{"compound": "zinc-blende SiGe", "space_group": "F-43m", "system": "C on Si's site next to interstitial H, an ordered alloy", "method": "HSE06 hybrid DFT", "remark": "C_Si–H_i(+1) can rearrange into a lower defect; C_Si–H_i can rearrange into a lower defect; C_Si(0) can rearrange into a lower defect", "binding energy (Fermi level at the valence band maximum, isolated defects minus complex) [eV]": 0.85}
{"compound": "tungstenite (S2W)", "space_group": "P6_3/mmc, No. 194", "system": "complex of N at the S position and Re at the W position", "method": "HSE06 hybrid DFT", "remark": "the donor level of Re_W is probably too deep", "binding energy (N_S⁻ + Re_W⁺ → (N_S-Re_W)⁰, isolated defects minus complex) [eV]": 0.48}